Formula, Symmetry, System, Method, Remark, Result
MgP4 (magnesium tetraphosphide), P-1, "As dopant on a P site (AsP) (4-fold site), 1 in 24", HSE06, doubtful: the cell isn't fully relaxed, energy of substitution 0.22 eV
Zr4GaN2S, P-6m2, "Bi dopant on a Zr site (BiZr) (site 2 of 2), 1 in 16", r2SCAN, -, cell parameter a 3.345 Å; unit-cell parameter c 13.13 Å; average of the 3 shortest interatomic distances from the doping site 2.721 Å; volumetric strain based on volume per atom 2.331 %
Mn3WFe2B4, Amm2, -, PBEsol, -, average distance between W and its 6 nearest neighbours 2.284 Å
L12 PdCu3, Pm-3m, "(311) face, 6.6 Å film", r²SCAN+SOC, doubtful: it includes the strain energy of another functional's geometry, E_surf 1.83 J/m^2
Zr4CN3, P4/mmm, "(110) surface, 4.6 Å film", HSE06, -, average DOS within approximately ±0.2 eV of the Fermi level 0.384 states/eV per atom
LiB6C, Amm2, "Be dopant on a Li site (BeLi), 1 in 8", HSE06, -, calculated largest energy gap near the Fermi level 1.184 eV; calculated energy gap between occupied and unoccupied states 0.000 eV
Sn2Ge3S2Se3, Cm, "Pb dopant on a Ge site (PbGe) (site 1 of 3), 1 in 9", PET-MAD-S 1.6 (machine-learned potential), -, energy of substitution -1.13 eV
Ga2Si2O7, C2/m, -, HSE06, doubtful, m_h* (harmonic average over directions) 1.510 mₑ
ScZn2Ga2, I4/mmm, -, r²SCAN+SOC, -, average DOS within approximately ±0.4 eV of the Fermi level 0.237 states/eV per atom
FeCu2Al4, I4/mmm, "Si dopant on an Al site (SiAl), 1 in 20", PBEsol, -, average DOS within approximately ±0.4 eV of the Fermi level 0.449 states/eV per atom
BeTl2GeTe4, I-42m, "(001) face, 16.4 Å film", HSE06, -, mean nearest-neighbour (NN) spacing 2.733 Å; geometric slab thickness excluding atomic radii 16.81 Å; minimum atomic pair distance r_min 2.407 Å
Pb2SnS2Te, P3m1, "neutral Sn-on-Pb antisite defect (SnPb) (site 2 of 4), 36-atom cell", HSE06, "doubtful: the cells may differ in a second way, such as a distortion that only some of them made, so their differences needn't come from the stated change", calculated largest energy gap near the Fermi level 0.650 eV; calculated energy gap between occupied and unoccupied states 0.650 eV